First-principles data

zirconium copper silicide Zr2CuSi2 (No. 12) by DFT (r2SCAN) => rigidity modulus 97.9 GPa, Young's modulus 242 GPa, ν 0.24, crystal density 6.14 g cm⁻³, inverse volume compressibility 153 GPa, universal anisotropy index (5G_V/GR + KV/KR − 6) 0.23
lanthanum vanadium iridium germanide La2VIr3Ge4 (No. 115) by DFT (r2SCAN) => rigidity modulus 42.0 GPa, Young's modulus 115 GPa, ν 0.37, crystal density 10.4 g cm⁻³, inverse volume compressibility 142 GPa, universal anisotropy index (5G_V/GR + KV/KR − 6) 0.46